DFT results

- La2ScInO6 in P2_1/c, no. 14, at p = 6 GPa: PET-OMAD-S (machine-learned potential) volume per atom 13.2 Å³ per atom